Calculated properties

We ran transition-state theory on rev-vdW-DF2//r²SCAN+rVV10 (no better than guessing on published processes) on the initial uptake of dicobalt hexacarbonyl tert-butylacetylene with no inhibitor on bare Ru(0001) versus amorphous SiO2 with 4.1 OH per nm² (precursor at 10 Pa) (remark: this method missed its lab check on sticking probabilities; first steps on ideal surfaces, not a film's selectivity; one patch of a glass that a learned potential made; the limits are for a further step that takes 1 s or no time; the slab has a lower form; this approach missed its lab check on selectivity; uptake on Ru(0001) may be too high; uptake on SiO2 may be too low) and found that its lower bound on log10(r_uptake on Ru(0001) / r_uptake on SiO₂) at 150 °C is 13.6 and its upper estimate of log10 of the uptake rate on Ru(0001) relative to SiO₂ at 150 °C is 15.1.